DFT results

CuHg2GaS4 (I-42m), (102) surface by r2SCAN+rVV10 → semilocal ionization energy 5.42 eV, semi-local DFT electron affinity (EA) 5.16 eV
(101)-oriented KLiO$_{5}$Si$_{2}$ surface (#4) by r2SCAN+rVV10 → semilocal ionization energy 8.06 eV, semi-local DFT electron affinity (EA) 2.50 eV
(100)-oriented rock-salt BrRb surface (#225) by r2SCAN+rVV10 → semilocal ionization energy 6.16 eV, semi-local DFT electron affinity (EA) 1.30 eV
(110)-oriented zinc-blende CdSe surface by r2SCAN+rVV10 → semilocal ionization energy 5.97 eV, semi-local DFT electron affinity (EA) 4.95 eV; vs experimental value: CdSe (P63mc): electron affinity 4.95 eV (approximate value); CdSe (phase not stated): ionisation energy 6.62 eV (single crystal, (110) face, 1x1 surface)
(001)-oriented Mg$_{2}$O$_{4}$Sn surface (#74) by r2SCAN+rVV10 (remark: from the mean of two faces 0.4 eV apart; about 1.0 eV more on a face of like energy) → semilocal ionization energy 6.67 eV, semi-local DFT electron affinity (EA) 4.44 eV
(11-20)-oriented HfMgO$_{3}$ surface (#148) by r2SCAN+rVV10 → semilocal ionization energy 7.90 eV, semi-local DFT electron affinity (EA) 2.30 eV
(110)-oriented α-MnMoO$_{4}$ surface, against: GaAs by r2SCAN+U+rVV10 → semilocal ionization energy 5.75 eV, semi-local DFT electron affinity (EA) 3.21 eV
CaDy2Te4 (C2/m), (201) surface by r2SCAN (remark: about 0.4 eV less on a face of like energy; 4f levels left out) → semilocal ionization energy 5.45 eV, semi-local DFT electron affinity (EA) 4.17 eV
PbHg2I6 (C2/m), (001) surface by r2SCAN+rVV10 → semilocal ionization energy 6.35 eV, semi-local DFT electron affinity (EA) 4.66 eV
Er₃CuSnS₇ (P6₃, hexagonal), (10-10) surface, atoms: as cut by r2SCAN+rVV10 (remark: 4f levels left out) → semilocal ionization energy 5.65 eV, semi-local DFT electron affinity (EA) 3.85 eV
ZnHfO3 (R3c), (11-20) surface by r2SCAN → semilocal ionization energy 7.43 eV, semi-local DFT electron affinity (EA) 3.19 eV
SmMoO4Cl (C2/m), (010) surface by r2SCAN+rVV10 (remark: 4f levels left out) → semilocal ionization energy 7.31 eV, semi-local DFT electron affinity (EA) 4.25 eV
ilmenite NaBiO3 (R-3), (01-12) surface by r2SCAN+rVV10 → semilocal ionization energy 7.36 eV, semi-local DFT electron affinity (EA) 5.64 eV
Li3AsO4 (Pmn21), (010) surface, atoms: as cut by r2SCAN+rVV10 → semilocal ionization energy 6.38 eV, semi-local DFT electron affinity (EA) 1.16 eV
AgCuCdSiTe4 (I-4), (102) surface by r2SCAN+rVV10 (remark: a learned potential puts a cut that couldn't be used 0.06 J/m² lower) → semilocal ionization energy 5.08 eV, semi-local DFT electron affinity (EA) 4.13 eV
Cs2Zn3SnP4 (Ibam), (120) surface, against: CdTe by r2SCAN+rVV10 → semilocal ionization energy 4.09 eV, semi-local DFT electron affinity (EA) 3.62 eV